According to WC, β-tungsten trioxide [Pbcn] (+3.6% uniaxial strain along [001], other dimensions held) has a computed band-gap energy of 1.45 eV. Measurements on WO3 (P21/c) find a band gap of 2.6 eV (n-type).
According to DFT (r2SCAN), Na2PdNiO4 [P2/m] (spins up-up-down) has a total magnetic moment per atom of 0.08 Bohr magnetons per atom.
According to QSGW, CaBi2GeO6 [R3] has a computed band-gap energy of 5.01 eV.
At the LDA+SOC level, Pu [Fddd] (remark: doubtful: it relaxed to a cell whose proportions differ from the given one's by over 8%) shows a DOS near EF (about ±0.2 eV) of 1.835 states/eV per atom and an average vF of 1.964 10⁵ m/s.
At the DFT (r2SCAN) level, LaNiSb [P63/mmc] shows a DOS near EF (about ±0.2 eV) of 0.423 states/eV per atom.
According to mBEEF, Mg2TaN3 [C2/c] (+1.5% uniaxial strain along [010], other dimensions held) has an average electron effective mass of 0.65 m0.
At the DD-RSH-CAM level, C6H8N3S5Re [P-1] shows a computed Eg (direct) of 3.042 eV.
At the SCAN level, RbCuWO4 [I-4] shows a computed Eg (direct) of 2.136 eV.